Simulation summary

## ordered Mg0.25Zn0.75SiN2 (#5)
r²SCAN results
formation energy: -1.10 eV per atom